First-principles data

gas-phase dissociation [(MgF2)2]⁺ → MgF2⁺ + MgF2 by ωB97M-V//ωB97X-D3(BJ) (remark: not checked against measurements) => dissociation energy D_0 3.21 eV
glassy InGaZnO4, O atom (of a hydroxyl; neighbours Zn at 1.96 Å (which has 4 O), Ga at 2.01 Å (4 O); H at 0.980 Å; 0.98 Å from the defect) at interstitial H (charge -1; as a hydroxyl; nearest metals Ga at 2.6 Å, Zn at 2.6 Å, Zn at 2.7 Å, In at 3.0 Å and Ga at 3.2 Å) by DFT (r2SCAN) (remark: such values missed their lab check; a learned potential made the glass; it may ionize in a larger cell; metals trap two of the electrons, and in HSE06 such forms are almost never as stable as charge +1; includes a lasting rearrangement of the glass) => ¹⁷O quadrupole coupling constant (C_Q) 6.41 MHz, asymmetry parameter of the nuclear quadrupole interaction 0.80
few-layer MoS2 (5 layers, AbA CaC AcA CaC AbA stacking order), anion positions in capital letters, lowest atomic plane first by rev-vdW-DF2 with spin-orbit coupling (remark: not checked against measurements) => conduction-band minimum (CBM) located 0.53 of the way from Γ to K, measured from the upper-surface vacuum level -4.665 eV, layer-projected weight of the conduction band minimum (CBM) on layer 1 from the bottom 6 %, layer-projected weight of the conduction band minimum (CBM) on layer 2 from the bottom 27 %, layer-projected weight of the conduction band minimum (CBM) on layer 3 from the bottom 33 %, layer-projected weight of the conduction band minimum (CBM) on layer 4 from the bottom 27 %, layer-projected weight of the conduction band minimum (CBM) on layer 5 from the bottom 6 %
amorphous HfO2 with 6.7 OH per nm², reaction O-H* + HfCp2Cl2 → O-Hf(C5H5)2Cl* + HCl (HfCp2Cl2 = dichlorobis(cyclopentadienyl)hafnium) at a full inhibitor layer of butanethiol (bound by BuSH + OH* → C4H9S* + H2O; 3.3 per nm²), 1.19 nm² cell by HSE06-D3(BJ)//r²SCAN+rVV10 (remark: not checked against measurements; from a constrained structure, not a true saddle; one patch of a glass that a learned potential made; the products lie above the transition state; the top may be a constrained point on the way into the layer) => apparent activation energy relative to the separated reactants 0.62 eV, change in transition-state energy due to the inhibitor (inhibited − uninhibited, most favorable site on each) 1.43 eV
Al adatom on a free-standing GaSe monolayer containing a single top-layer Se vacancy by RPBE on r²SCAN+rVV10 geometries (remark: not checked against measurements; may not be converged; a lower state that displaces an atom of the sheet isn't counted) => trans-sheet penetration energy barrier measured from the deepest adsorption or binding site 1.61 eV
the reaction CH2C(O)NC* → CHC(O)NC* + H* on Ru(10-15) by RPBE//rev-vdW-DF2 (remark: not checked against measurements) => reaction energy at infinite separation of the adsorbed species 0.52 eV
ScAl [Pm-3m], jump of one host Al atom into a neighboring Al vacancy, 3.37 Å jump with fractional vector 1, 0, 0 by RPBE (remark: not checked against measurements; may depend on the cell's size; the crystal distorts easily, so it may depend on the cell) => saddle-point energy relative to the initial state 2.38 eV
amorphous Ga-Zn-O with Ga:Zn = 5:1, Ga atom (neighbours O at 1.81, 1.84 and 1.86 Å; nearest metal Ga at 2.84 Å; 1.73 Å from the defect) with the most spin in its sphere at an O vacancy (charge +1; the missing O was bonded to 3 Ga; nearest metals Ga at 1.7 Å, Ga at 1.7 Å, Ga at 1.9 Å, Ga at 3.2 Å and Zn at 3.3 Å) by LAK on r²SCAN geometries (remark: not checked against measurements; a learned potential made the glass; the isotropic part lacks core polarization; this form is never the stable one in HSE06) => ⁶⁹Ga Fermi-contact hyperfine constant 1746 MHz, smallest-magnitude principal component of the ⁶⁹Ga HFC tensor 1678 MHz, principal value of A(⁶⁹Ga) with the second-largest magnitude 1679 MHz, ⁶⁹Ga hyperfine principal value (largest in magnitude) 1882 MHz
reaction Si2H6* + I* → SiH3SiH2* + HI* on Si-terminated TaSi2(10-12) precovered with 6.5 I per nm², slab cell with a surface area of 1.53 nm² by optB88-vdW//rev-vdW-DF2 (remark: the same calculation in rev-vdW-DF2 missed its lab check on clean surfaces' barriers; the surface itself rearranges; an adsorbed state may be short-lived; the barrier may be too high, as the path starts above the reactants' lowest state; the layer rearranges into a higher form than its reference, and a lower one may exist; the search may have missed a lower arrangement of the layer; only an estimate, as no saddle converged) => reaction barrier referenced to the separately adsorbed reactants 2.90 eV, transition-state energy relative to the separately adsorbed products 2.04 eV
the gas-phase dissociative ionization e⁻ + Co(CO)(NO)(NCMe) → Co(NO)(NCMe)⁺ (rearranged) + CO + 2 e⁻, NCMe: acetonitrile by PBE0-D3(BJ)//ωB97X-D3(BJ) (remark: not checked against measurements; a ground state's spin is unsure) => thermodynamic threshold energy at 0 K 7.34 eV
gas-phase reaction SnMe(NMe2)3 → Sn(NMe2)3 + Me by a collision-limit estimate on ωB97M-V//PBE0-D3(BJ) (remark: not checked against measurements) => common logarithm of an upper bound on the high-pressure-limit rate constant in s⁻¹ at 200 °C -11.6, common logarithm of an upper bound on the high-pressure-limit rate constant in s⁻¹ at 300 °C -6.4, common logarithm of an upper bound on the high-pressure-limit rate constant in s⁻¹ at 400 °C -2.7
amorphous In-Ga-Zn-O (In:Ga:Zn = 4:1:1), O atom (bonded to 2 In and 2 Zn; 3.40 Å from the defect) at interstitial H (charge -1; as a hydroxyl; nearest metals Zn at 2.3 Å, Ga at 2.5 Å, In at 2.5 Å, Zn at 2.7 Å and Ga at 2.8 Å) by DFT (r2SCAN) (remark: such values missed their lab check; a learned potential made the glass; it may ionize in a larger cell; metals trap two of the electrons, and in HSE06 such forms are almost never as stable as charge +1) => ¹⁷O quadrupole coupling constant (C_Q) 1.35 MHz, asymmetry parameter of the nuclear quadrupole interaction 0.53